Simulation summary

DFT (LDA) predicts that MoSeTe (No. 11) (-1.6% biaxial strain parallel to (001)) has a density of states within about 0.4 eV of the Fermi level of 0.331 states/eV per atom.
DFT-PBEsol gives Ru4Pt2NiAl7 (P4mm) (-2.4% uniaxial strain along [110], other dimensions held) a density of states within about 0.4 eV of the Fermi level of 0.440 states/eV per atom, an energy relative to the unstrained cell of 9.304 meV/atom and a uniaxial stress, positive in tension of -9.525 GPa.
DFT-r2SCAN gives ordered Mo₀.₃₇₅W₀.₆₂₅N (No. 12) (remark: doubtful: the cells may differ in a second way, such as a distortion that only some of them made, so their differences needn't come from the stated change) a density of states within about 0.4 eV of the Fermi level of 0.414 states/eV per atom.
GFN1-xTB (tight binding) gives ordered Si₁.₅Ge₀.₅C (No. 156) (at 5 gigapascals) a density of states within about 0.4 eV of the Fermi level of 0.138 states/eV per atom.
GFN1-xTB (tight binding) gives W₃NbS₅Se₃ (No. 156) a density of states within about 0.4 eV of the Fermi level of 0.331 states/eV per atom.
DFT-PBEsol gives Nb₇CrN₈ (No. 164) a density of states within about 0.4 eV of the Fermi level of 0.389 states/eV per atom.
RPBE gives AuCuSn2 (R3) (+2% biaxial strain in the (0001) plane) a density of states within about 0.4 eV of the Fermi level of 0.412 states/eV per atom, an energy relative to the unstrained cell of 6.378 meV/atom and a mean in-plane stress, positive in tension of 2.032 GPa.
DFT-r2SCAN gives TiVW₂N₂ (No. 5) a density of states within about 0.4 eV of the Fermi level of 0.412 states/eV per atom.